First-principles data

HSE06-D3(BJ)//r2SCAN+rVV10 with a CCSD(T) cluster correction predicts that the etch step (*O)2SiF2 + HF(g) + NH3(g) → (*O)SiF3 + *OH + NH3(g) (HF breaking the Si-O back bond, with NH3 as the proton's relay; once the site has reacted with 1 HF) on α-cristobalite SiO<sub>2</sub>(101) with a surface NH<sub>2</sub> density of 4.9 nm⁻² (A<sub>cell</sub> = 1.63 nm²) (remark: r2SCAN+rVV10 missed its lab check on barriers; the products lie above the transition state; the saddle covers only part of the step; the surface is metastable, as it has a lower form) has an E<sub>a</sub> (from the adsorbed state) of 0.53 eV and an energy of the transition state with respect to the infinitely separated reactants of -0.54 eV.
RPBE//r2SCAN+rVV10 predicts that the reaction O-H* + AlMe2(OiPr) → O-AlMe(OiPr)* + CH4 (first ligand exchange) on Ge(100)-2×1 covered by OH and H (one each per dimer), same-side OH arrangement along the dimer row (in-plane supercell area 1.28 nm²) (remark: r2SCAN+rVV10 missed its lab check on barriers) has an E<sub>a</sub> from the adsorbed state of 0.70 eV, an E<sub>TS</sub> − E(separated reactants) of 0.35 eV and a reverse barrier height with respect to the products in their adsorbed state of 1.38 eV.
ωB97M-V//r2SCAN+rVV10 predicts that the etch step (*N)SiF3 + HF(g) → *NH + SiF4(g) (HF breaking the last Si-N back bond; once the site has reacted with 2 HF; the site also has a dative bond) on beta-Si<sub>3</sub>N<sub>4</sub> (0001) surface bearing 6.0 NH<sub>2</sub> and 6.0 NH per nm² (1.50 nm² slab cell) (remark: r2SCAN+rVV10 missed its lab check on barriers; a higher saddle may lie on the way; other bonds change too; the reference surface relaxed to a lower form; the saddle covers only a later part of the step) has an E<sub>a</sub> from the adsorbed state of 0.97 eV, an E<sub>TS</sub> − E<sub>separated</sub> reactants of 0.28 eV and an overall barrier height with desorption, max(E<sub>j</sub> − E<sub>i</sub>) for state j after state i of 0.97 eV.
HSE06-D3(BJ)//r2SCAN+rVV10 predicts that the etch step (*Si)2(*SiI)SiI + NH3(g) → (*Si)2(*SiI)Si(NH2) + HI(g) (NH3 replacing I) on Si(100)-(2×1):I with one I per dimer atom (A<sub>cell</sub> = 1.18 nm²) (remark: r2SCAN+rVV10 missed its lab check on barriers; a higher saddle may lie on the way; includes the strain of a crowded layer) has an E<sub>a</sub> (from the adsorbed state) of 0.70 eV, an energy of the transition state with respect to the infinitely separated reactants of 0.54 eV and a backward barrier from a reaction intermediate of 0.72 eV.
r2SCAN+rVV10 predicts that the reaction Sn-O + H2O → Sn-OH + H-O of one molecule with one Sn-O bond in non-crystalline SnO<sub>2</sub> (single typical site: bond length 2.05 Å, Sn under attack with 6 O neighbors, departing O with 3 Sn neighbors and angles to the bond of 102° and 130°) (remark: barely checked against measurements; a learned potential made the glass; other bonds change too; probably about 0.2 eV too low, to judge by coupled cluster on molecules; the search is unsure in glasses with a metal; includes the molecule's move from another atom, where it may react more easily; the attacked bond doesn't fully break) has a reaction barrier measured from the molecule's most stable state beside the bond of 0.09 eV.
HSE06-D3(BJ)//r2SCAN+rVV10 with a ωB97M-V cluster correction predicts that the reaction SiH2Cl2(g) + H* → SiH2Cl* + HCl(g) (exchange with a surface group; the molecule's Si atom gives one of its own H atoms to the leaving group, and takes the surface's) at a surface Si atom on H-terminated 4H-SiC(11-20) (A<sub>cell</sub> = 1.07 nm²) (remark: not checked against measurements; a lower path may exist) has an activation energy E<sub>a</sub> measured from the adsorbed state of 2.84 eV, a barrier height measured from the separated reactants of 2.45 eV, a back-reaction barrier from the surface-bound products of 1.87 eV and an overall kinetic barrier (largest E<sub>later</sub> − E<sub>earlier</sub> over all pairs of states, counting desorption) of 2.84 eV.
HSE06-D3(BJ)//r2SCAN+rVV10 with a CCSD(T) cluster correction gives the reaction GeH2C4H9* → GeH3* + CH2C(CH3)2(g) (β-hydride elimination; the group's β H atom goes to the Ge atom that bore the alkyl) at the two atoms of one dimer (Ge-GeH2C4H9 and Ge-H) on otherwise H-covered Si(001)-2×1, with its top layer of Ge (2.36 nm² cell) (remark: not checked against measurements) a reaction barrier of 3.70 eV and a back-reaction barrier from the surface-bound products of 2.70 eV.
rev-vdW-DF2//r2SCAN+rVV10 predicts that the etch step *AlF2 + *O + HF(g) + HF(g) → *AlF2-F + *O-H + HF(g) (HF splitting its H-F bond over AlF2 and O, with a second HF as the proton's relay) on fluorinated α-Al<sub>2</sub>O<sub>3</sub>(0001) with 5.1 terminal and 5.1 bridging F per nm² (A<sub>cell</sub> = 1.37 nm²) (remark: not checked against measurements; a barrierless path may exist; a higher saddle may lie on the way; the molecule first splits at other atoms; the saddle covers only a later part of the step) has an E<sub>a</sub> (from the adsorbed state) of 0.65 eV and an energy of the transition state with respect to the infinitely separated reactants of -0.76 eV.